First-principles data

compound & space group & case & method & remark & MLIP-based phonon thermal conductivity in the b direction at 300 K from Boltzmann transport theory with one element's mass artificially altered [W m⁻¹ K⁻¹] & phonon thermal conductivity in the c direction at 300 K from the Boltzmann transport equation using a machine-learned interatomic potential, with one element's mass altered [W m⁻¹ K⁻¹] \\
\hline
CuGdO$_2$ & R$\bar{3}$m & temperature: 300, mass of: Cu, mass: 197.0 & Boltzmann equation in PET-OMat, on a structure that the potential relaxed and DFT didn't, with Cu's mass set to 197 & without scattering by spins & 9.53 & 14.51 \\